At the r2SCAN molecular dynamics level, the recoil ejection of O from the surface of bare Cu₂O(111) slab (T = 0 K, cell area A = 1.24 nm², E_recoil = 7.456 eV, outward and ⊥ surface, O bound to 4 substrate Cu atoms, height −1.14 Å relative to the topmost atom, single trajectory) shows a restoring force on the oxygen atom at t = 5.78 fs of 1.20 eV/Å, a restoring force on the oxygen atom at t = 11.86 fs of 2.03 eV/Å, a restoring force on the oxygen atom at t = 17.33 fs of 3.69 eV/Å, a restoring force on the oxygen atom at t = 25.28 fs of 3.75 eV/Å, a restoring force on the oxygen atom at t = 36.19 fs of 1.58 eV/Å and a restoring force on the oxygen atom at t = 48.06 fs of 0.95 eV/Å.